First-principles data

Q: What does r²SCAN give for zirconium trialuminide (#139) (Strukturbericht D0_23)?
A: The QTAIM atomic charge of Zr surrounded by 12 Al is 0.81 e, the Bader charge of Al on the site beside 8 Al and 4 Zr, the lower of its 2 distinct values is -0.33 e, the Al Bader charge (8 Al, 4 Zr coordination), higher of 2 distinct site values is -0.23 e and the q_Bader(Al), site coordinated by 4 Zr + 8 Al is -0.25 e.

Q: What does DD-PBE0 on HSE06 geometries give for a N-on-O substitution complexed with an Y-on-Al substitution in alpha-aluminum oxide (charge 0, spin 1/2, about C1 symmetry, nucleus: Al with 5 O at 1.86 to 2.01 Å and 1 N at 1.99 Å, 1.99 Å from the atom with the most spin)?
A: The quadrupole coupling constant C_Q(²⁷Al) is -4.75 MHz and the local spin population from Voronoi analysis is 0.000 electrons.

Q: What does RPBE//r²SCAN+rVV10 give for the etch step (*N)2(*NH)Si(NH2) + HCl(g) + H2O(g) → (*N)2(*NH)SiCl + H2O(g) + NH3(g) (HCl replacing NH2, with H2O as the proton's relay) on β-Si₃N₄(0001) terminated with 6.0 NH₂/nm² and 6.0 NH/nm² (1.50 nm^2 surface supercell) (remark: r2SCAN+rVV10 missed its lab check on barriers; a higher saddle may lie on the way; the saddle covers only a later part of the step)?
A: The activation barrier relative to the adsorbed state is 2.00 eV and the transition-state energy vs. reactants at infinite separation is 1.02 eV.

Task: estimate the r²SCAN result for Ru substituting for Si at the (112)[1-10] symmetric tilt grain boundary in C11b WSi2 (substituting on the most open Si site, one solute atom per 0.82 nm²) (remark: not checked against measurements).
Answer: ΔE_seg from a substitutional site in bulk WSi₂ (negative = attractive) -1.07 eV

Q: What does rev-vdW-DF2 give for TaCp(CO)4 adsorbed on N-terminated ε-TaN(10-11)?
A: The d_min(Ta–N), adsorbate Ta to surface N is 2.25 Å, the shortest Ta(adsorbate)–Ta(surface) bond length is 3.29 Å, the d_min(C–Ta), adsorbate C to surface Ta is 2.17 Å, the d_min(O–Ta), adsorbate O to surface Ta is 2.10 Å, the length of the longest C-C bond within the adsorbed species is 1.52 Å and the longest intra-adsorbate Ta-C bond length is 2.36 Å.

Task: estimate the LAK on r²SCAN geometries result for heavily Sn-doped InAlP₂ (P-4m2) with 3.12% substitution on the In sublattice (3.4×10²⁰ cm⁻³) (ordered alloy, neutral dopants in a periodic supercell, undoped r2SCAN lattice parameters, without SOC) (remark: not checked against measurements; its carriers are neither clearly free nor bound).
Answer: energy of the electron valley a fraction 0.21 from Γ toward Z, referenced to the CBM, undoped host 0.137 eV, energy of the R conduction valley above the CBM, undoped host 0.323 eV and doping-induced change in the separation of the R conduction valley from the CB minimum 0.031 eV

Q: What does HSE06 on r²SCAN geometries give for a Zn atom (bonded to 4 O; to 3 O without the defect; 3.62 Å from the defect) at an O vacancy with one H 2.1 Å away (charge -1; as H on metal; the missing O was bonded to 2 In and 2 Zn; the metals nearest to the vacant site are Zn at 1.7 Å, In at 2.0 Å, Zn at 2.3 Å, In at 2.6 Å and Zn at 2.6 Å) in amorphous In-Zn mixed oxide with a molar In-to-Zn ratio of 1:3 (remark: such values missed their lab check; a learned potential made the glass; it may ionize in a larger cell; metals trap two of the electrons, and in HSE06 such forms are almost never as stable as charge +1)?
A: The ⁶⁷Zn NQCC (C_Q) is 37.4 MHz.

Task: estimate the RPBE//rev-vdW-DF2 result for an adlayer of RhCp on Rh(100) (cell cross-section 1.16 nm^2) (remark: not checked against measurements; at best metastable in rev-vdW-DF2).
Answer: mean energy of formation per adsorbate from Rh(s), CH₄(g) and H₂(g) at 5.2 per nm² 7.21 eV

Q: What does r²SCAN molecular dynamics give for one impact of a neutral 25 eV Ar atom on HF-dosed α-quartz SiO₂(0001) (9.7 geminal silanols nm⁻², 2.8 HF nm⁻²) (incident normal to the surface, aimed at a point 0.1 Å from the highest Si atom, on a line 1.57 Å from H 1.6 Å above the top and 1.78 Å from O 1.6 Å above the top, slab at 0 K, depths below the host's highest atom, with negative values above it) (remark: the total energy wasn't well conserved; one trajectory, not a mean)?
A: The slab kinetic energy at 1.2 fs is 0.00 eV, the slab kinetic energy at 7.1 fs is 0.00 eV, the slab kinetic energy at 13 fs is 0.02 eV, the slab kinetic energy at 19 fs is 0.33 eV, the slab kinetic energy at 25.2 fs is 1.40 eV and the slab kinetic energy at 31.6 fs is 2.46 eV.

Task: estimate the PBE0-D3(BJ)//ωB97X-D3(BJ) result for the gas-phase abstraction NbH3Cp2 + Cl → NbH2Cp2 + HCl (remark: the same calculation in ωB97M-V missed its lab check on transition metals' reaction enthalpies).
Answer: enthalpy change from reactants to products at 298 K -176.1 kJ/mol

Task: estimate the PBEsol on HSE06 geometries result for Ga on Zr's site next to Si on Zr's site in monoclinic ZrO2 (P21/c) (charge 0, spin 1/2, about C1 symmetry) (remark: a lower, rearranged state exists).
Answer: combined contribution of all gallium atoms to the net spin magnetisation 0.00 electrons, combined contribution of all oxygen atoms to the net spin magnetisation 1.01 electrons, combined contribution of all silicon atoms to the net spin magnetisation 0.00 electrons and combined contribution of all zirconium atoms to the net spin magnetisation -0.01 electrons

Task: estimate the HSE06 on r²SCAN geometries result for an O atom (bonded to 2 In and 2 Zn; 3.61 Å from the defect) at interstitial H (charge +1; as a hydroxyl; nearest metals Zn at 2.4 Å, Ga at 2.5 Å, In at 2.7 Å, In at 2.7 Å and In at 3.0 Å) in a-InGaZnO (In:Ga:Zn = 5:1:6) (remark: such values missed their lab check; a learned potential made the glass; includes a lasting rearrangement of the glass; the sign means little, as η is near 1).
Answer: ¹⁷O NMR quadrupolar coupling parameter C_Q 1.30 MHz

Q: What does HISS give for an O vacancy near the interface of SiO₂ on Si₀.₅Ge₀.₅(001) strained to Si (2.0 Å into the amorphous SiO2 from interface 1, total charge 0, reaction: Si-Si + HF → Si-F + H-Si) (remark: one path at one site in one model; an end point may not be fully relaxed; more than one step, with one saddle converged; not checked against measurements)?
A: The energy of the transition state with respect to the neutral site plus free HF is 1.13 eV.

Task: estimate the r²SCAN+rVV10 with HSE06 band edges result for a S-on-As substitution in Al₄Sb₃As (#215) (atomically ordered alloy, each species in equilibrium with its pure elemental phase) (remark: not checked against measurements).
Answer: midgap formation energy -0.16 eV and equilibrium charge state for a mid-gap Fermi level 1 e

Q: What does ωB97M-V//r²SCAN+rVV10 give for the reaction Zr* + 4 F* + CF3COOH(g) → Zr vacancy + ZrF3(CF3COO)(g) + HF(g) at a top Zr atom (originally bonded to 6 F; already out on the surface, 6.4 Å from its lattice site) on fluorinated (1̄11) surface of monoclinic ZrO₂ with 18.0 F atoms per nm² (rebuilt surface geometry, in-plane cell area 1.33 nm²) (remark: r2SCAN+rVV10 missed its lab check on which materials etch; the surface has many rebuilt forms, and lower ones may exist; the surface is metastable, as it has a lower form)?
A: The ΔE_rxn per atom removed (overall reaction) is 2.80 eV.

Task: estimate the harmonic transition-state theory on optB88-vdW//rev-vdW-DF2 result for Ir(chd)* → Ir* + chd* on Ir(211) (chd: 1,3-cyclohexadiene) (remark: the same calculation in rev-vdW-DF2 missed its lab check on barriers; the barrier may be too low, as DFT didn't follow the whole path; the barrier may be far too high, as the path may not begin at the reactant's lowest pose; the saddle is mainly another motion than the bond's breaking).
Answer: 200 °C forward rate constant, log10(k/s⁻¹) 2.0, 300 °C forward rate constant, log10(k/s⁻¹) 3.9, 400 °C forward rate constant, log10(k/s⁻¹) 5.2 and log10 of the reverse reaction rate per site in s⁻¹ at unit coverages and 300 °C 3.1

Task: estimate the transition-state theory on RPBE with PBEsol's prefactor result for a single W atom adsorbed at a close-packed step of V(110) (remark: the same calculation in r2SCAN+rVV10 missed its lab check on barriers; the adatom is metastable, as it's lower once it enters or rearranges the surface).
Answer: downhill hop rate across the step edge, per path, 25 °C 1.5e-19 s⁻¹, downhill hop rate across the step edge, per path, 100 °C 2.9e-13 s⁻¹, downhill hop rate across the step edge, per path, 250 °C 4.3e-06 s⁻¹ and downhill hop rate across the step edge, per path, 400 °C 0.040 s⁻¹

Task: estimate the RPBE on rescaled r²SCAN geometries result for the Si_Ru-C_i pair in ruthenium (#194) (periodic simulation cell of 96 sites) (remark: not checked against measurements; the interaction reaches far, so further shells and periodic images may matter; only an order of magnitude, with no vibrational entropy).
Answer: equilibrium log₁₀[c_pair/(c_1 c_2)] in dilute solution at 100 °C (c_1 and c_2 for unpaired atoms, all concentrations per host atom) 2.5 and equilibrium log₁₀[c_pair/(c_1 c_2)] in dilute solution at 400 °C (c_1 and c_2 for unpaired atoms, all concentrations per host atom) 1.9

Q: What does ωB97M-V//ωB97X-D3(BJ) give for the gas-phase dissociation Al(OH)(Me-amd)2⁺ → Al(Me-amd)2⁺ + OH (Me-amd: N,N'-dimethylacetamidinato) (remark: not checked against measurements)?
A: The reaction energy for dissociation at 0 K is 2.17 eV.

Q: What does RPBE//rev-vdW-DF2 give for the reaction NiCp(NO)* + H* → Ni(NO)* + CpH* on Al/Ni-terminated NiAl(110) precovered with 10.7 H per nm² (0.94 nm² cell) (remark: the layer rearranges into a higher form than its reference, and a lower one may exist; the path's real top is probably higher; the barrier may be too low, as DFT didn't follow the whole path; a lower path may have been missed; only an estimate, as no saddle converged)?
A: The activation energy relative to the separately adsorbed reactants is 1.48 eV.

Task: estimate the rev-vdW-DF2 result for an ordered monolayer of the phosphonic acid C12H11O3P (R-PO(OH)2 → RPO3H* + ½ H2, R = biphenyl-4-yl) on bare Ta(110) (3.72 molecules per nm², 2 per cell).
Answer: mean count of surface attachment bonds 2.5 per molecule and mean d(O_mol–Ta_surf) 2.19 Å

Q: What does HSE06 give for a N-on-O substitution complexed with a Zr-on-La substitution in hexagonal lanthana (S = 1/2 center of charge +3 and roughly C1 symmetry, on the O site coordinated by 4 La at 2.39 Å on average)?
A: The combined contribution of all lanthanum atoms to the net spin magnetisation is 0.03 electrons, the combined contribution of all nitrogen atoms to the net spin magnetisation is 0.68 electrons, the combined contribution of all oxygen atoms to the net spin magnetisation is 0.30 electrons and the combined contribution of all zirconium atoms to the net spin magnetisation is 0.00 electrons.

Task: estimate the HSE06 on r²SCAN geometries result for an O atom (bonded to 3 Zn; 3.50 Å from the defect) at an O vacancy with one H 2.9 Å away (charge -1; as H on metal; the missing O was bonded to 4 Zn; the metals nearest to the vacant site are Zn at 1.1 Å, Zn at 1.6 Å, Zn at 2.2 Å, Zn at 3.2 Å and Zn at 3.3 Å) in amorphous In-Ga-Zn oxide (In:Ga:Zn = 1:1:4) (remark: such values missed their lab check; a learned potential made the glass; metals trap two of the electrons, and in HSE06 such forms are almost never as stable as charge +1; includes a lasting rearrangement of the glass).
Answer: ¹⁷O NMR quadrupolar coupling parameter C_Q 4.36 MHz

Q: What does PBEsol ΔSCF on r²SCAN+rVV10 geometries give for a surface Mo atom (bonded to 10 Mo, and to 2 O of the adsorbate; 0.2 Å above the adsorbate-free surface's top heavy atom) beside intact adsorbed Ru(acac)3 on bare Mo(110) (coverage 0.65 per nm²) (remark: its lab check passed, but had no case like this; partly dissociated, with a bond stretched by over 18%; at best metastable, as a reacted form is lower)?
A: The Mo 3d5/2 core-level binding energy relative to E_F (calibrated against one experimental peak) is 228.00 eV and the Mo 3d5/2 binding energy shift relative to the substrate peak is 0.10 eV.